First-principles data

When WNbMoAl [P4mm] (in the unit cell of TiNbMoAl) is calculated with AM05, the density of electronic states g(E) within roughly 0.2 eV on either side of the Fermi level is 0.946 states/eV per atom and the mean magnitude of the group velocity on the Fermi surface is 2.838 10⁵ m/s.
We ran r2SCAN+D3(BJ) on CS2 [Cmce] and found that its cell volume per atom is 26 Å³ per atom.
We ran PBEsol on MgNi2In [P4/mmm] and found that its density of electronic states g(E) within roughly 0.2 eV on either side of the Fermi level is 0.593 states/eV per atom, its mean magnitude of the group velocity on the Fermi surface is 4.931 10⁵ m/s, its GH is 43.20 GPa, its Hill Young's modulus EH is 115.8 GPa, its C11 is 202.9 GPa and its C12 is 44.15 GPa.
When MoPt4 [I4/m] is calculated with vdW-DF2, the enthalpy of formation is -0.2 eV/atom.
When Fr3CsBr4Cl4 [Amm2] is calculated with PET-MAD-S 1.6 (machine-learned potential), the GH is 8.24 GPa, the Hill Young's modulus EH is 20.99 GPa, the Γ-point frequency of the computational cell's topmost phonon branch is 250.4 1/cm, the mixing energy relative to FrBrCl and CsBrCl in the C2/m structure is -11.66 meV/atom, the Hill-averaged Poisson ratio is 0.273 and the vL (polycrystal) is 2.485 km/s.
When NaAgGa2Te4 [I-4] is calculated with MACE-MPA-0 (machine-learned potential), the GH is 9.21 GPa, the Hill Young's modulus EH is 24.93 GPa, the Γ-point frequency of the computational cell's topmost phonon branch is 185.6 1/cm, the Hill-averaged Poisson ratio is 0.353, the vL (polycrystal) is 2.900 km/s and the transverse wave speed cT in a polycrystalline solid is 1.382 km/s.
When Mo3Si4Ge2 [C2] is calculated with PBEsol, the cell volume per atom is 14 Å³ per atom.
We ran r2SCAN on SrCa2Cd3Se6 [C2] (remark: doubtful: the cell and its end members may not have kept one structure) and found that its mixing energy relative to SrCa5Se6 and SrCd5Se6 in the C2/m structure is 20.48 meV/atom.
When MgZn3Se2STe [Cm] is calculated with PET-MAD-S 1.6 (machine-learned potential) (remark: without LO-TO splitting), the highest phonon wavenumber at q = 0 (without LO–TO splitting) is 331 1/cm.
When RbNaTeCl6 [P312] is calculated with PET-MAD-S 1.6 (machine-learned potential), the GH is 4.24 GPa, the Hill Young's modulus EH is 11.34 GPa, the C11 is 20.84 GPa, the C12 is 11.91 GPa, the C13 is 8.88 GPa and the C33 is 11.56 GPa.
When ZrTi2Si6 [C222] is calculated with PET-MAD-S 1.6 (machine-learned potential), the cell volume per atom is 15 Å³ per atom.
We ran PET-OMat-S (machine-learned potential) on rutile SnO2 [P42/mnm] (+1.6% uniaxial strain along [110]) and found that its strain energy per atom is 2.881 meV/atom and its σ_uniaxial (tensile > 0) is 4.491 GPa.
We ran PET-OMat-S (machine-learned potential) on Cd2HgZnSe4 [Cm] and found that its enthalpy of formation is -0.5 eV/atom.
When Ba2AuCu [R3m] (+2.4% uniaxial deformation along [1-100]) is calculated with HSE06, the cell volume per atom is 40 Å³ per atom.
When AgCuAl2 [Cm] is calculated with vdW-DF3-opt2, the density of electronic states g(E) within roughly 0.2 eV on either side of the Fermi level is 0.329 states/eV per atom and the mean magnitude of the group velocity on the Fermi surface is 9.340 10⁵ m/s.
We ran optPBE-vdW on Cs2AlVTe4 [C2] (remark: doubtful) and found that its CBM effective mass is 1.96 mₑ.
When NaAgHgSiSeTe3 [P1] is calculated with PBEsol, the bulk elastic modulus is 21 GPa.
When CoNi2Ga [P4/mmm] is calculated with HSE06 (remark: doubtful), the frequency of the lowest Γ-point optical mode (negative values denote imaginary frequencies) is 179.9 1/cm.
When LaCuGa2 [R-3m] is calculated with PBEsol, the frequency of the lowest Γ-point optical mode (negative values denote imaginary frequencies) is 94.37 1/cm.
We ran rVV10 on AtBr3 [Cmc2_1] and found that its calculated density is 5.270 g/cc, its mean nearest-neighbour (NN) spacing is 2.776 Å, its unit-cell parameter a is 7.048 Å, its b is 9.382 Å, its c is 8.571 Å and its average distance from the Br site to its first coordination shell is 2.879 Å.
When Ru2Rh4In5Ga [I4mm] (+2% uniaxial strain along [110]) is calculated with HSE06, the calculated energy band gap is 0.0 eV.
We ran PBEsol on TaSi4C5 [P3m1] and found that its enthalpy of formation is -0.1 eV/atom.
When Lu2Al2GaN5 [R-3m] is calculated with r2SCAN, the frequency of the lowest Γ-point optical mode (negative values denote imaginary frequencies) is 60.81 1/cm, the average electronic part of the relative permittivity is 7.062, the n∞ (orientational average) is 2.657 and the optical anisotropy Δn (ne − no) is -0.054.
We ran r2SCAN+SOC on RuPt [Pmmn] and found that its density of electronic states g(E) within roughly 0.2 eV on either side of the Fermi level is 0.970 states/eV per atom and its mean magnitude of the group velocity on the Fermi surface is 4.327 10⁵ m/s.